DFT results

When Y3MgFe (space group C2/m) is calculated with r2SCAN, the NN Fe–Fe separation is 2.37 Å, the nearest-neighbour bond length d(Y–Fe) is 2.88 Å and the NN Mg–Mg separation is 3.33 Å.

When TiNbPdAl (space group P4mm) is calculated with r2SCAN, the electron occupation of the 3d subshell per titanium atom is 2.8, the DOS-weighted average of E − E_F over occupied Ti 3d states is -1.45 eV, the electron occupation of the 4d subshell per niobium atom is 4.4, the DOS-weighted average of E − E_F over occupied Nb 4d states is -1.87 eV, the electron occupation of the 4d subshell per palladium atom is 9.3 and the DOS-weighted average of E − E_F over occupied Pd 4d states is -4.02 eV.

We ran r2SCAN on Ta₂O₅ (space group C2/m) and found that its elastic constant C11 is 365 GPa, its elastic constant C12 is 195 GPa, its elastic constant C13 is 127 GPa, its elastic constant C22 is 373 GPa, its elastic constant C23 is 93.7 GPa and its elastic constant C33 is 378 GPa.

We ran r2SCAN on MgMoPt₆ (space group P4/mmm) and found that its G is 103 GPa, its elastic modulus is 270 GPa, its negative ratio of transverse to axial strain is 0.31, its density is 17.6 g cm⁻³, its inverse volume compressibility is 239 GPa and its universal anisotropy index A^U is 0.33.

When CoPd₅As (space group P4/mmm) is calculated with r2SCAN with spin–orbit coupling, the Co orbital moment for magnetization along the c axis is 0.091 Bohr magnetons and the m_L(Co) with spins along the a direction is 0.076 Bohr magnetons.

When CsNiHfS₃ (space group P1̄) is calculated with r2SCAN, the cesium electric field gradient (V_zz) is -10.8 ×10²¹ V/m², the electric field gradient asymmetry η at the cesium nucleus is 0.48, the absolute value of the nuclear quadrupole coupling constant of cesium is 0.894 MHz, the position of the highest-frequency peak in the cesium NQR spectrum is 0.187 MHz, the nickel electric field gradient (V_zz) is 7.13 ×10²¹ V/m² and the electric field gradient asymmetry η at the nickel nucleus is 0.01.

When Tm2YbSe4 (space group Pnma) is calculated with HSE06 (remark: 4f levels left out), the theoretical band-gap energy is 1.0 eV.

When Mg₂Rh₄SnGe (space group P4/mmm) is calculated with r2SCAN, the electron occupation of the 4s subshell per germanium atom is 1.4, the DOS-weighted average of E − E_F over occupied Ge 4s states is -10.17 eV, the electron occupation of the 4p subshell per germanium atom is 3.0 and the DOS-weighted average of E − E_F over occupied Ge 4p states is -4.77 eV.